Simulation summary

compound  space group  system  functional  remark  result
clean (100) surface of TiN  -  reaction CHO2* → CHO* + O* at a full inhibitor layer of HCOOH (bound by HCOOH → CHO2* + ½ H2; 5.6 per nm²), 1.78 nm² supercell  optB88-vdW//r2SCAN+rVV10  r2SCAN+rVV10 missed its lab check on layers' densities and losses; the products may lie far above their lowest places  ΔE_rxn (adsorbed products) 2.20 eV
In-Ga-Zn oxide (amorphous, 2:3:1 metal atomic ratio)  -  O atom (neighbours Ga at 1.82 Å (which has 3 O), Ga at 1.85 Å (4 O), Zn at 1.95 Å (4 O); 3.03 Å from the defect) at an O vacancy (charge +1; the missing O was bonded to 2 In and 2 Ga; nearest metals Ga at 1.9 Å, In at 2.3 Å, Ga at 2.5 Å, In at 2.8 Å and In at 3.6 Å)  HSE06 on r2SCAN geometries  a learned potential made the glass; it may ionize in a larger cell; this form is never the stable one in HSE06  s-projected atomic spin population (PAW sphere) 0.004 electrons; on-site p spin magnetisation within the PAW radius 0.035 electrons
GaN(0001) slab with three Cl adatoms per four first-layer Ga atoms  -  surface Ga atom (bonded to 3 N and Cl; 2.1 Å below the surface's top heavy atom; one of 12 alike)  HSE06 ΔSCF on r2SCAN+rVV10 geometries  its lab check passed, but had no case like this; the slab has an unscreened polarization field; the slab's own field lowers the top's lines by roughly 0.2 eV against the substrate's  binding energy offset of the gallium 2p3/2 photoemission peak from the substrate's own peak 0.43 eV
gaseous Al(NEt2)3  -  name: tris(diethylamido)aluminium  ωB97M-V without VV10//ωB97X-D3(BJ)  not checked against measurements  rotationally averaged electronic polarisability in the static limit 29.6 Å^3
zirconium trialuminide  Pm-3m, cubic  Zr_Al–V_Al defect complex  RPBE  the same calculation in r2SCAN missed its lab check on diffusion in compounds  E_m 0.92 eV; activation enthalpy of diffusion, ΔH_f + ΔH_m, at stoichiometry and 300 °C 2.29 eV
c-CH2CH2CH2CHCH/Mo(110)  -  -  RPBE//rev-vdW-DF2  the same calculation in rev-vdW-DF2 missed its lab check on binding energies  G_ads (harmonic), 10 Pa, 200 °C 0.73 eV; G_ads (harmonic), 10 Pa, 300 °C 1.01 eV; G_ads (harmonic), 10 Pa, 400 °C 1.29 eV
Cu(100) surface carrying 3.9 adsorbed iodine atoms per nm², with no termination before adsorption  -  1.01 nm² surface cell  r2SCAN+rVV10  -  n_bb,broken per simulation cell 0.0
gaseous PhNHMe  -  name: N-methylaniline  ωB97M-V without VV10//ωB97X-D3(BJ)  -  total dipole moment 1.71 D; rotationally averaged electronic polarisability in the static limit 14.1 Å^3
tetragonal lead titanium oxide  -  -  DD-PBE0 on r2SCAN+rVV10 geometries  functionals give different forms of the perovskite cell  calculated band-gap energy 2.84 eV
Sc/W co-doped tetragonal Hf0.5Zr0.5O2 (P42/nmc) with 6.25% Sc and 3.12% W on the cation sites  -  no applied stress, one SQS realization with cell contents Zr15Hf14Sc2WO64  r²SCAN  the same calculation in r2SCAN+rVV10 missed its lab check  tr(ε^S)/3 (static, relative) 68.5; smallest eigenvalue of the static ε_r tensor at zero strain change 18.8; intermediate principal value of the clamped static dielectric tensor 73.6; maximum principal static dielectric constant, strain-clamped 113.0
ZnO in the B4 (wurtzite) structure  -  (0001) film, biaxial in-plane strain of 0%  PBEsol  not checked against measurements  v_L along c at constant D 6.37 km s⁻¹
electron-induced dipolar dissociation of gaseous MnO2F into O⁻ and MnOF⁺  -  -  B2GP-PLYP-D3(BJ)//ωB97X-D3(BJ)  not checked against measurements; a ground state's spin is unsure; spin-contaminated  thermodynamic threshold (T = 0 K) 13.30 eV
gas-phase protolysis Cu(acac)2 + HCOOH → Cu(HCOO)(acac) + Hacac  -  Hacac: acetylacetone (enol), acac: acetylacetonate  r2SCAN-D4//ωB97X-D3(BJ)  the same calculation in ωB97M-V missed its lab check on transition metals' reaction enthalpies  enthalpy change of the reaction at 298 K 19.1 kJ mol⁻¹
In-Ga-Zn oxide (amorphous, 5:1:3 metal atomic ratio)  -  In atom (bonded to 5 O; to 6 O without the defect; 2.47 Å from the defect) at an O vacancy (charge +2; the missing O was bonded to 3 In and 1 Zn; nearest metals Zn at 2.1 Å, In at 2.5 Å, In at 2.8 Å, In at 2.9 Å and Zn at 3.2 Å)  r²SCAN  such values missed their lab check, which had only other elements; a learned potential made the glass; includes a lasting rearrangement of the glass  indium-115 quadrupolar coupling C_Q 215 MHz; quadrupolar asymmetry parameter η_Q 0.57
IGZO  R3m, rhombohedral  arsenic atom occupying a gallium lattice site, ordered approximant, 1e20 defects/cc, each with charge +2, excl. free-carrier scattering, directional avg.  r2SCAN + T-matrix and Boltzmann transport  this method missed its lab check on dopants that give free carriers; the defect's scattering is probably a little low; the real, disordered material conducts heat much less well; probably a little high, from the phonon mesh  phonon thermal conductivity degradation (T = 300 K) 9.7 %; defect-induced thermal resistivity at room temperature 4.3 m K/kW
zinc-blende boron monophosphide  F-43m, cubic  zinc atom occupying a boron lattice site  HSE06  this charge state isn't settled  r_min(Zn–P), charge state q = +1 2.15 angstrom; Zn off-site displacement, q = +1 0.06 angstrom
the gas-phase insertion SiCl4 + SiF2 → SiCl3SiClF2  -  -  ωB97X-D3(BJ)  -  d(Si-Cl) for the reacting bond of reactant 1 2.02 angstrom; Mayer bond order of the first reactant's reacting silicon–chlorine bond 1.25; q(Si) (Hirshfeld, reactant 1) 0.34 e
Ru thermal ALD process Ru(CH2CHCHCH2)(CO)3/CH3CH2I/H2 on Ru(0001)  -  doses: 10 Pa for 2 s then 100 Pa for 10 s then 100 Pa for 10 s, with 5 s purges  a mean-field microkinetic model on rev-vdW-DF2 (worse than guessing on published processes)  this model missed its lab check; the precursor already loosens a ligand as it lands; the model has no sink for the precursor's carbon, so any that stays limits growth; self-limited growth, with solid C favoured  net Ru loading per cycle at T = 400 °C 1.9 atoms/nm²
a-In-Ga-Zn-O (In:Ga:Zn = 2:1:3) containing an O_i defect  -  at a site where it rests at charge 0 as a peroxide ion, with O bonded to Zn at 2.14 Å, In at 2.27 Å, In at 2.34 Å, and O bonded to Zn at 2.06 Å, Zn at 2.07 Å, Ga at 2.23 Å, Fermi level at the conduction band minimum, against ½O2  DD-PBE0  a learned potential made the glass; not checked against measurements, and a related check on crystals missed; a single hole may be bound too weakly; one site in one model  energy of formation for charge state -1 0.03 eV
In-Ga-Zn oxide (amorphous, 4:2:3 metal atomic ratio)  -  O atom (bonded to 1 In, 2 Ga and 1 Zn; 2.84 Å from the defect) at an O vacancy holding two H (charge +2; as one H on metal and a hydroxyl; the missing O was bonded to 2 In and 2 Ga; nearest metals Ga at 1.8 Å, Ga at 2.2 Å, In at 2.4 Å, In at 2.5 Å and Zn at 3.5 Å)  LAK on r2SCAN geometries  such values missed their lab check; a learned potential made the glass  ¹⁷O quadrupole coupling C_Q (eQV_zz/h) -2.93 MHz
*CH3NHCH2 → *CH3NHCH + *H over Ni(111)  -  -  optB88-vdW//rev-vdW-DF2  not checked against measurements  ΔE of reaction with adsorbates at infinite separation -0.01 eV
α-quartz SiO2  P3221  Fe on Si's site, charge -2, spin 2, about C2 symmetry  HSE06  -  spin population summed over all Fe atoms 3.70 electrons; spin population summed over all O atoms 0.27 electrons; spin population summed over all Si atoms 0.03 electrons
Al-substituted perovskite CaTiO3 (1 Al_Ti + 1 H_i per 8 f.u.)  -  lowest-energy config. found, stress = 0, SG P1, pseudocubic a ≤ b ≤ c, single domain, 0 K, const. strain  r2SCAN+rVV10 with PBEsol's Born charges and ε∞  this method missed its lab check; the cell is polar, so this may be a frozen ferroelectric's response; r2SCAN+rVV10 overestimates undoped CaTiO3's permittivity  lowest principal static k-value 92.5; intermediate principal component of the diagonalized static dielectric tensor 154; largest principal static dielectric constant 165
the gas-phase ion-pair formation e⁻ + SiH3CH2SiH2Me → SiH3CHSiH2CH3⁺ (rearranged) + H⁻ + e⁻  -  parent molecule: 1,3-disilabutane  r2SCAN-D4//ωB97X-D3(BJ)  not checked against measurements  thermodynamic threshold (T = 0 K) 9.36 eV